| Crystal | Space group | Case | Method | Remark | Result | measured |
|---|---|---|---|---|---|---|
| WIrCu | P4/nmm | - | DFT (PBEsol) | - | resistivity ρ at 300 K 14.5 uOhm cm | - |
| Al2AsGaN2 | Cm | - | DFT (PBEsol) | - | electronic DOS in a window of about ±0.2 eV centered on the Fermi energy 0.106 states/eV per atom | - |
| Be3MgTe4 | P-43m | - | DFT (PBEsol) | - | average high-frequency dielectric constant 7.080; static refractive index n(0) averaged over directions 2.661; optical anisotropy Δn (ne − no) 0.000 | - |
| AlGaInSb3 | C222_1 | - | PET-OMAD-S+D3(BJ) (machine-learned potential) | - | frequency of the lowest Γ-point optical mode (negative values denote imaginary frequencies) 35.87 cm-1; κl,avg (300 K) 8.212 W/(m·K); directionally averaged lattice thermal conductivity at 300 K without isotope scattering 8.249 W/(m·K) | - |
| ZnSnCl6 | R-3 | - | DFT (PBEsol) | - | c13 22.32 GPa; c33 70.44 GPa; c44 21.44 GPa; ν_VRH 0.242; polycrystalline longitudinal sound velocity 3.831 km/s; transverse elastic wave velocity in the polycrystal 2.235 km/s | - |
| Na5LiTePo2 | Imm2 | - | PET-MAD-S 1.6 (machine-learned potential) | - | K0 18 GPa | - |
| Be2SSe4Zn3 | R3m | - | DFT (r2SCAN) | - | average volume per atom 19.9 Å³/atom | - |
| Lu2Al2GaN5 | R-3m | - | hybrid DFT (HSE06) | - | CBM effective mass 0.37 m_e | - |
| HfIn3Ir3Mg3Zr2 | Imm2 | - | hybrid DFT (HSE06) | - | average bond length from Hf to its 8 closest atoms 2.837 angstrom | - |
| O6SbYZn2 | R3 | - | SevenNet-0 (machine-learned potential) | - | frequency of the lowest Γ-point optical mode (negative values denote imaginary frequencies) 82.96 cm-1 | - |
| Au5Pt | C2/m | at a pressure of 12 GPa | DFT (r2SCAN) | - | frequency of the lowest Γ-point optical mode (negative values denote imaginary frequencies) 68.20 cm-1 | - |
| Al6AsBSb6 | R3m | - | DFT (PBEsol) | - | computed energy gap 0.00 eV | - |
| CuPbRhTi | F-43m | - | MACE-MPA-0 (machine-learned potential) | without LO-TO splitting | highest Γ-point phonon frequency 154 cm-1 | - |
| AlMo2Rh | Pmmm | - | DFT-LDA | - | average volume per atom 14.2 Å³/atom | - |
| montroydite (HgO) | - | under biaxial strain of -2% in the (001) plane | HSE06+D3 | - | computed min. direct gap 3.042 eV; energy relative to the unstrained structure 3.542 meV per atom; direction-averaged in-plane stress σip (positive for tension) -1.508 GPa | - |
| AgLaMo2O8 | I-4 | under biaxial strain of +1.5% in the (001) plane | DFT (r2SCAN) | - | εzz (z normal to the (001) plane) -1.429 % | - |
| BiCu2LaO2Te2 | P4mm | - | DFT (r2SCAN) | without LO-TO splitting | highest Γ-point phonon frequency 396 cm-1 | - |
| Br6Na2Ru | Fm-3m | - | DFT-LDA | - | electronic DOS in a window of about ±0.2 eV centered on the Fermi energy 0.556 states/eV per atom; spin polarization near EF -87.22 %; largest local magnetic moment (spin contribution) 1.293 Bohr magnetons | - |
| rock-salt TiN | Fm-3m | +1.5% biaxial strain in the (001) plane | DFT (r2SCAN) | - | resistivity ρ at 300 K 19.4 uOhm cm | unstrained TiN (Fm-3m): resistivity 25 μΩ cm (bulk) |
| CaAg2Sn2 | Fmmm | - | hybrid DFT (HSE06) | - | electronic DOS in a window of about ±0.4 eV centered on the Fermi energy 0.319 states/eV per atom | - |
| LiSeTeY | R3m | - | mTASK | - | computed min. direct gap 3.573 eV | - |
| Cu4K4S3Se | Imm2 | - | DFT-LDA | doubtful: it includes the strain energy of another functional's geometry | ΔEf -0.75 eV/atom | - |
| NbZn2 | Immm | in the unit cell of NbPd2 | TM | doubtful: the cell isn't fully relaxed | computed energy gap 0.00 eV | - |
| Hf2Nb2Ga | I4/mmm | - | DFT (PBEsol) | - | electronic DOS in a window of about ±0.2 eV centered on the Fermi energy 0.892 states/eV per atom; Voigt–Reuss–Hill shear modulus 53.75 GPa; modulus of elasticity (Hill average) 143.1 GPa; c11 213.4 GPa; c12 111.6 GPa; c13 110.8 GPa | - |